Calculated properties

According to DFT-PBEsol, a (001) slab of orthorhombic AuPd₂ (Cmcm, No. 63) (film 5.9 angstroms in thickness) has a density of electronic states g(E) within roughly 0.2 eV on either side of the Fermi level of 1.314 states/eV per atom.